Computed values

Formula & Symmetry & Case & Theory & Remark & Result \\
\hline
C interstitial near the amorphous Al$_{2}$O$_{3}$/amorphous InGaZn$_{4}$O$_{7}$ interface & - & 1.8 Å deep in a-InGaZn$_{4}$O$_{7}$ from interface 1, 3 O bonded in charge state +4, 1 O + 2 Zn bonded in charge state 0 & HSE06 & one site in one model; the glass itself may hold the carrier; not converged with the cell's size; its depth differs with its charge; this method missed its lab check & +4/+2 trap level above the valence band edge of amorphous InGaZn$_{4}$O$_{7}$ 2.46 eV; conduction band minimum of amorphous InGaZn$_{4}$O$_{7}$ minus the (+4/+2) charge transition level 0.02 eV; +4/+2 trap level above the valence band edge of amorphous Al$_{2}$O$_{3}$ 2.26 eV; conduction band minimum of amorphous Al$_{2}$O$_{3}$ minus the (+4/+2) charge transition level 3.18 eV \\
CC(O)CC(CF$_{2}$)O* → CCCC(CF$_{2}$)O* + O* on Al/Cu-terminated η2-CuAl(001) (axes b < c < a) & - & - & r²SCAN+rVV10//rev-vdW-DF2 & not checked against measurements & ΔE$_{rxn}$ (species adsorbed separately) -0.84 eV \\
Co(CH3CH(CH3)NC(CH2)NCH(CH3)CH3)(iPr-amd) adsorbed on Co/Si-terminated CoSi2(110) & - & iPr-amd: N,N'-diisopropylacetamidinate & rev-vdW-DF2 & - & nearest-neighbour Co_ads–Si_surf distance 2.25 Å; shortest bond from adsorbate Co to surface Co 2.45 Å; nearest-neighbour C_ads–Si_surf distance 1.96 Å; nearest-neighbour N_ads–Co_surf distance 1.99 Å; r$_{max}$(C–C), adsorbate-internal bonds 1.54 Å; longest C–N bond in the adsorbed species 1.51 Å \\
the reaction Si2Cl6* → 2 SiCl3* on Si-terminated tetragonal MoSi2(112) precovered with 4.8 I per nm² & - & 1.24 nm² cell & harmonic transition-state theory on optB88-vdW//rev-vdW-DF2 & the same calculation in rev-vdW-DF2 missed its lab check on clean surfaces' barriers; the barrier may be too high, as the path starts above the reactants' lowest state; the surface itself rearranges; the layer rearranges into a higher form than its reference, and a lower one may exist; may be too fast, as any rise to the separated fragments isn't counted & log10 of the forward rate constant in s⁻¹ at 200 °C -17.2; log10 of the forward rate constant in s⁻¹ at 300 °C -12.2; log10 of the forward rate constant in s⁻¹ at 400 °C -8.6; log10 of the unblocked reaction probability per gas-surface encounter at 300 °C (no blocking by the layer) -24.6 \\
[Sb(H$_{3}$SiO$_{4}$)$_{2}$(OH)(H$_{2}$O)] species in an aqueous medium & - & seesaw, singlet, ligand bound by 2 O, protonated at O ×6; ligand, in any protonation state: silicate & ωB97M-V/SMD//B3LYP-D4 with no outer waters & - & energy of the highest occupied molecular orbital -10.340 eV; ε$_{LUMO}$ (orbital may be diffuse) 0.595 eV; implicit-solvent free energy of solvation -156.4 kJ/mol; electric dipole moment 11.33 D \\
PtSSe-on-GaS heterobilayer in the AbbA CbA stacking, PtSSe planes Se-Pt-S bottom to top & - & stacking listed bottom to top, anions in uppercase, layers strained to a common in-plane lattice constant & rev-vdW-DF2 with spin-orbit coupling & not checked against measurements & valence band maximum with respect to the top-side vacuum level, at 0.24 of the Γ→K distance -6.422 eV; fraction of the VBM state localized on layer 1 from the bottom 8 %; fraction of the VBM state localized on layer 2 from the bottom 92 %; conduction band edge position E$_{c}$ relative to the upper vacuum level, at 0.46 of the way from the zone center to M -5.033 eV; fraction of the CBM state localized on layer 1 from the bottom 5 %; fraction of the CBM state localized on layer 2 from the bottom 95 % \\
Nb at the coincidence interface of Ru(0001) with Ti-terminated TiN(111) & - & one solute atom per 1.01 nm², matched at 16:13 surface cells, rotated by 13.9°, TiN strained by 0.3% and 0.3% & PBEsol & the same calculation in r2SCAN missed its lab check; an idealized interface, with no sites tried inside the TiN; the conductor would break within itself first & effect of solute on work of separation, per solute atom, Rice-Wang (positive = cohesion-enhancing, negative = embrittling), TiN-side fracture surface carrying the solute 2.49 eV \\
bare, unpassivated (100) TiN & - & W atom (in C10H24N3W; bonded to 3 N, and to N of the surface) of the adsorbed product of the step W(NtBu)2(NMe2)2 → W(NtBu)2(NMe2)* + NMe2*, surface coverage 0.86 nm⁻² & PBEsol ΔSCF on r²SCAN+rVV10 geometries & not checked against measurements; the product may have lower forms; less sure for a transition metal in a compound & core-level W 4f7/2 binding-energy shift (relative to W bonded to 4 N in gaseous W(NtBu)2(NMe2)2, after adding the adsorbate-free surface's work function) -2.57 eV \\
Si(CH3)3(OCH(CH2N(CH3)2)(CH3)) adsorbed on Cu(111) & - & - & optB88-vdW//rev-vdW-DF2 & the same calculation in rev-vdW-DF2 missed its lab check on binding energies & Gibbs adsorption energy within the harmonic approximation at 200 °C and 10 Pa 0.31 eV; Gibbs adsorption energy within the harmonic approximation at 300 °C and 10 Pa 0.60 eV; Gibbs adsorption energy within the harmonic approximation at 400 °C and 10 Pa 0.89 eV \\
amorphous In2O3 & - & O atom (bonded to 4 In at 2.15 to 2.32 Å), defect-free, quenched sample 7 & r²SCAN with semicore states & such values missed their lab check; a learned potential made the glass & ¹⁷O quadrupole coupling constant (C_Q) -1.58 MHz \\
hexagonal La$_{2}$O$_{3}$ & P$\bar{3}$m1 & point defect $\mathrm{Cr_{La}}$, spin-polarized, total moment 5 μB at charge state -2 and 4 μB at charge state -3 & DD-r²SCAN + one-dimensional multiphonon theory with HSE06 coupling & one charge is never the lowest (negative U); the spin is unsure; it has rearranged away from the named sites; from an extrapolated curve; such values missed their lab check badly, and real capture can be far faster & direct multiphonon electron capture cross-section at 300 K, charge state -2 5.2e-17 cm² \\
amorphous ternary oxide containing indium and zinc in a mole ratio of 1 to 1 & - & O atom (neighbours Zn at 1.85 Å (which has 3 O), Zn at 2.01 Å (4 O), Zn at 2.07 Å (4 O), In at 2.09 Å (5 O); 3.67 Å from the defect) at an O vacancy (charge +2; the missing O was bonded to 1 In and 2 Zn; nearest metals Zn at 2.0 Å, In at 2.1 Å, Zn at 2.4 Å, Zn at 3.4 Å and Zn at 3.4 Å), 1 eV broadening, energies calibrated against the measured ZnO peak & r²SCAN with a full core hole & not checked against measurements; a learned potential made the glass; includes a lasting rearrangement of the glass & O K-edge absorption intensity at the top of peak 1 of 4 (as a cross section) 0.88 Mb; peak absorption cross section at the oxygen K edge (2nd peak out of 4) 0.89 Mb; σ$_{abs}$ at the 3rd of 4 O K-edge peaks 0.49 Mb; cross section at the 4th of 4 maxima in the O K-edge XANES 0.50 Mb \\
SiHCl2 adsorbed on Co/Si-terminated CoSi(100) precovered with 3.4 CH2CHCH2 per nm² & - & 1.17 nm² cell & RPBE//rev-vdW-DF2 & the same calculation in rev-vdW-DF2 missed its lab check on clean surfaces; the layer rearranges into a higher form than its reference, and a lower one may exist & E$_{form}$ (ref. HCl(g), SiH$_{4}$(g), H$_{2}$(g)) -0.61 eV; change in adsorption energy relative to the clean surface (positive = weaker binding) 1.40 eV \\
gaseous GaCl(NH2) & - & name: amidochlorogallium & binary-encounter-Bethe (BEB) theory on G0W0 levels//ωB97X-D3(BJ) & not checked against measurements & position of the maximum in the electron ionisation cross-section 72 eV \\
surface decomposition of AlCl2I* to AlClI* + Cl* on the Al termination of Ni2Al3(10-11) & - & - & rev-vdW-DF2 & this method puts whole depositions too far uphill & ΔE$_{rxn}$ (species adsorbed separately) 0.03 eV \\
an O vacancy with added 2 F near the interface of SiO2 on Si0.5Ge0.5(001) strained to Si & - & 0.3 Å into the Si0.5Ge0.5 from interface 1 & HSE06 & one site in one model; shallow levels aren't counted & thermodynamically stable charge state for all Fermi levels in the Si$_{0.5}$Ge$_{0.5}$ gap 0.00 e \\
Sn at the Σ5 (001) twist grain boundary in bcc Mo & - & substituting for Mo, 2.01 solute atoms per nm² & PBEsol + Landauer transport & the same calculation in r2SCAN missed its lab check on pure metals' clean boundaries; may not be converged & solute-induced increase in specific grain boundary resistance 0.080 fΩ m²; AR 1.15 fΩ m²; ⟨R⟩, average electron reflection probability 59.4 %; conductance per area from the Landauer formula 0.5167 ×10¹⁵ S/m² \\
diffusion of the pair of substitutional As and a vacancy on Si sites in bulk fluorite NiSi2 & - & - & r²SCAN & not checked against measurements & migration energy barrier 1.48 eV \\
hexagonal NbN & P$\bar{6}$m2 & Ag dissolved, rich limits from the elemental reference phases or the onset of spontaneous vacancy formation, neglecting secondary compound phases & RPBE on r²SCAN geometries & not checked against measurements; a lower, disordered structure isn't counted; this route is in doubt & equilibrium E$_{a}$ for interstitial diffusion from the ground-state site, Nb-rich 9.47 eV; equilibrium E$_{a}$ for interstitial diffusion from the ground-state site, N-rich 11.38 eV \\
orthorhombic (Pca2_1) ZrO$_{2}$(001) ferroelectric capacitor with W(110) electrodes at zero bias & - & 8 cation planes thick, bcc W strained to fit the film, abrupt single-domain model, polarization counted from cubic fluorite, with 1/2 H added for each outermost cation at its top interface, polarized toward the top interface, planes counted from the interface that the polarization points away from & r²SCAN+rVV10 & not checked against measurements & LDOS at E$_{F}$ (cation plane 1) 0.093 per eV per cation; LDOS at E$_{F}$ (cation plane 2) 0.0055 per eV per cation; LDOS at E$_{F}$ (cation plane 3) 0.00026 per eV per cation; LDOS at E$_{F}$ (cation plane 4) 2.1e-05 per eV per cation; LDOS at E$_{F}$ (cation plane 5) 4.5e-05 per eV per cation; LDOS at E$_{F}$ (cation plane 6) 0.00047 per eV per cation \\
undercoordinated C atom with three Si neighbours near the interface of 4H-SiC/SiO$_{2}$ on the polar faces of the 4H-SiC & - & 0.8 Å into the 4H-SiC from interface 2, the C face, (000-1), of 4H-SiC against SiO2, total charge +1, reaction: among the atoms of C-H + H in a bond of the channel, a step that breaks C-H and Si-H and forms C-H and C-Si & r²SCAN & one path at one site in one model; the same calculation in HSE06 missed its lab check & E$_{initial}$ (ref. neutral dangling bond + H$_{2}$(g) + h⁺ at the 4H-SiC VBM) -1.50 eV \\
bare, unpassivated (001) surface of the C54 polymorph of TiSi$_{2}$ & - & C atom (bonded to N and 3 C; C-N 1.49 Å, C-C 1.53 to 1.54 Å) of intact adsorbed W(NtBu)2(NMe2)2, surface coverage 0.64 nm⁻² & RPBE ΔSCF on r²SCAN+rVV10 geometries & its lab check passed, but had no case like this; the thin slab distorts; the surface is metastable, as it has a lower form; partly dissociated, with a bond stretched by over 18%; a bond of the surface opens & C 1s BE (vs. E$_{F}$, one-point calibration to experiment) 285.61 eV \\
a single Ir adatom on Au(111) under 1.5% of biaxial tension & - & - & r²SCAN+rVV10 & functionals disagree on its spin & shortest interatomic distance to Au at the equilibrium adsorption site (lowest in energy) 2.55 Å; vertical adatom height in the most favourable adsorption site, referenced to the clean surface's outermost atom 1.69 Å; q$_{Bader}$ at the most stable adsorption site 0.03 e; adatom spin moment magnitude (Hirshfeld) at the preferred adsorption site 1.43 Bohr magnetons; hcp-hollow energy minus fcc-hollow energy 0.069 eV \\
amorphous ternary oxide containing gallium and zinc in a mole ratio of 1 to 1 & - & Ga atom (bonded to 4 O; 3.38 Å from the defect) at an O vacancy holding one H (charge +1; as H on metal; the missing O was bonded to 2 Ga and 1 Zn; nearest metals Ga at 1.5 Å, Ga at 2.1 Å, Zn at 2.3 Å, Ga at 3.3 Å and Ga at 3.4 Å) & r²SCAN & not checked against measurements; a learned potential made the glass; without the cell's charged background, about 0.2 eV higher per unit of positive charge; with the core hole its sign may differ & initial-state chemical shift of the Ga 1s binding energy from its mean in the defect-free film 0.75 eV; Ga 1s binding energy shift without final-state effects, relative to the same atom in the absence of the defect 0.12 eV \\
H-passivated Si(100)-2×1 (one H on every dimer atom) after H-to-Br exchange at an areal density of 3.4 nm⁻² & - & recoil ejection of SiBr from the surface, recoil: 19.03 eV to whole SiBr, direction: outward normal, Si-Si bonds to surface: 3, depth of group's Si below highest atom: 2.07 Å, cell: 1.18 nm², temperature: 0 K, one trajectory & r²SCAN molecular dynamics & - & potential energy change at 72.38 fs 8.41 eV; potential energy change at 84.34 fs 9.27 eV; potential energy change at 96.88 fs 9.86 eV; potential energy change at 109.93 fs 10.24 eV; potential energy change at 123.13 fs 10.33 eV \\
Nb_5 cluster adsorbed on Al(111) & - & lowest-energy structure found, unreacted with the surface & PBEsol & the same calculation in r2SCAN+rVV10 missed its lab check; rests on an intact structure that is metastable against reacting with the surface; the program warned about an electronic state & energy released per atom on forming the adsorbed cluster from free gas-phase atoms (positive if exothermic) 6.17 eV \\
bare, unpassivated (100) MgO & - & F atom (bonded to C, and to Mg of the surface) of intact adsorbed hexafluoroacetylacetone (enol), surface coverage 0.71 nm⁻² & PBEsol ΔSCF on r²SCAN+rVV10 geometries & its lab check passed, but had no case like this; at best metastable, as a reacted form is lower; a bond of the surface opens & F 1s binding energy (referenced to the vacuum level of the adsorbate-free surface, calibrated to one measured line) 692.78 eV \\
a-InGaZnO (In:Ga:Zn = 4:2:3) & - & Zn atom (bonded to 4 O; 3.84 Å from the defect) at an O vacancy holding one H (charge -1; as H on metal; the missing O was bonded to 1 In, 1 Ga and 1 Zn; nearest metals Ga at 1.8 Å, Zn at 2.5 Å, In at 2.6 Å, Zn at 3.0 Å and In at 3.5 Å) & r²SCAN & not checked against measurements; a learned potential made the glass; it may ionize in a larger cell; metals trap two of the electrons, and in HSE06 such forms are almost never as stable as charge +1; without the cell's charged background, about 0.2 eV higher per unit of positive charge; with the core hole its sign may differ & initial-state chemical shift of the Zn 1s binding energy from its mean in the defect-free film -0.02 eV; Zn 1s binding energy shift without final-state effects, relative to the same atom in the absence of the defect -0.10 eV \\
hexagonal TaN & P$\bar{6}$m2 & vacancy-assisted beryllium migration, substitutional on the Ta site, paired with V_Ta & RPBE on r²SCAN geometries & not checked against measurements; a structure wasn't relaxed in its final electronic state; activation energies built on it missed their lab check & migration barrier E$_{m}$ (∥ [001]) 2.68 eV; upper bound on the 3D migration barrier 3.12 eV; energy of the highest solute–vacancy exchange transition state above the lowest-energy solute–vacancy pair 2.68 eV \\
anatase cell of 16 TiO$_{2}$ units with Zn occupying 1 of the Ti sites and 1 of the interstitial sites & - & stress-free orthorhombic cell (Pmm2), most stable ordering examined & r²SCAN+rVV10 & not checked against measurements; functionals give different space groups & calculated electronic band gap 2.23 eV \\
adsorbed In2 cluster on an α-cristobalite SiO$_{2}$(101) slab with areal densities of 2.4 nm⁻² for OSi(CH3)3 and 2.4 nm⁻² for OH & - & energetically preferred 3D or upright adsorption geometry & r²SCAN+rVV10 & an atom lies within the surface & closest In···In contact within the cluster 2.99 Å; shortest bond length to surface H 2.78 Å; net atomic charge summed over the cluster, Bader method 0.18 e; net Hirshfeld spin moment of the cluster 1.6 Bohr magnetons; binding energy of the cluster to the surface, relative to the free cluster in the same frozen geometry (positive if bound) 0.51 eV \\
bare Ta(110) & - & C atom (in C6H18N3Si; bonded to 3 H and N; 3.9 Å above the adsorbate-free surface's top heavy atom) of reacted SiH(NMe2)3 (split into C6H18N3Si (on Ta) and H (on Ta)), coverage 0.81 per nm² & RPBE ΔSCF on r²SCAN+rVV10 geometries & its lab check passed, but had no case like this; other products may be lower & C 1s BE (vs. E$_{F}$, one-point calibration to experiment) 285.69 eV \\